We ran HSE06 on nickel replacing aluminum in wurtzite AlN (charge -1, spin 1, about Cs symmetry, nucleus: N with 3 Al at 1.85 Å and 1 Ni at 2.03 Å, 2.03 Å from the atom with the most spin) and found that its isotropic hyperfine parameter A_iso of ¹⁴N is 7.35 MHz, its nitrogen-14 anisotropic hyperfine parameter (A∥ − a)/2 is 1.83 MHz, its ¹⁴N quadrupole coupling constant e²qQ/h is 0.61 MHz, its asymmetry of the EFG tensor is 0.02, its atomic spin population (Voronoi partitioning) is 0.062 electrons and its s contribution to the site's PAW-sphere spin magnetisation is 0.005 electrons.
We ran HSE06 on silver replacing silicon in beta-Si3N4 in P63/m, hexagonal (charge +1, spin 2, about Cs symmetry, nucleus: N with 2 Si at 1.69 to 1.71 Å and 1 Ag at 2.02 Å, 3.35 Å from the atom with the most spin, mean of 2 alike) (remark: the ground state is unsure) and found that its isotropic hyperfine parameter A_iso of ¹⁴N is 6.26 MHz, its nitrogen-14 anisotropic hyperfine parameter (A∥ − a)/2 is 5.62 MHz, its ¹⁴N quadrupole coupling constant e²qQ/h is 3.08 MHz, its asymmetry of the EFG tensor is 0.46, its atomic spin population (Voronoi partitioning) is 0.567 electrons and its s contribution to the site's PAW-sphere spin magnetisation is 0.016 electrons.
When chromium replacing boron in zinc-blende BN (charge -1, spin 2, about Cs symmetry, nucleus: N with 3 B at 1.50 to 1.51 Å and 1 Cr at 1.84 Å, 1.84 Å from the atom with the most spin) is calculated with HSE06, the isotropic hyperfine parameter A_iso of ¹⁴N is -3.05 MHz, the nitrogen-14 anisotropic hyperfine parameter (A∥ − a)/2 is -0.41 MHz, the ¹⁴N quadrupole coupling constant e²qQ/h is -1.92 MHz, the asymmetry of the EFG tensor is 0.02, the atomic spin population (Voronoi partitioning) is 0.026 electrons and the s contribution to the site's PAW-sphere spin magnetisation is -0.005 electrons.
When N on Ga's site in wurtzite GaN in P63mc (charge -2, spin 1, about C1 symmetry, nucleus: N with 1 N at 1.27 Å and 1 Ga at 1.91 Å, part of the defect and with the most spin) is calculated with r2SCAN on HSE06 geometries (remark: the state is in doubt; the ground state is unsure; in a test radical the isotropic part was over 25% off the all-electron value), the isotropic hyperfine parameter A_iso of ¹⁴N is 48.8 MHz and the nitrogen-14 anisotropic hyperfine parameter (A∥ − a)/2 is -14.8 MHz.
When chromium replacing silicon in orthorhombic Si2N2O in Cmc21, orthorhombic (charge +1, spin 1/2, about C1 symmetry, nucleus: N with 1 Cr at 1.75 Å and 2 Si at 1.77 Å, 1.75 Å from the atom with the most spin) is calculated with HSE06, the isotropic hyperfine parameter A_iso of ¹⁴N is -11.5 MHz, the nitrogen-14 anisotropic hyperfine parameter (A∥ − a)/2 is -5.70 MHz, the ¹⁴N quadrupole coupling constant e²qQ/h is 0.44 MHz, the asymmetry of the EFG tensor is 0.35, the atomic spin population (Voronoi partitioning) is -0.100 electrons and the s contribution to the site's PAW-sphere spin magnetisation is -0.005 electrons.
We ran HSE06 on the complex formed by nitrogen replacing oxygen and lanthanum replacing hafnium in m-HfO2 (charge -1, spin 1/2, on the O site with 4 Hf at a mean 2.20 Å, about C1 symmetry, nucleus: N with 3 Hf at 2.17 to 2.24 Å and 1 La at 2.42 Å, part of the defect and with the most spin) (remark: this charge is never the stable one) and found that its isotropic hyperfine parameter A_iso of ¹⁴N is 19.7 MHz, its nitrogen-14 anisotropic hyperfine parameter (A∥ − a)/2 is 36.8 MHz, its ¹⁴N quadrupole coupling constant e²qQ/h is 5.74 MHz, its asymmetry of the EFG tensor is 0.05, its atomic spin population (Voronoi partitioning) is 0.811 electrons and its s contribution to the site's PAW-sphere spin magnetisation is 0.017 electrons.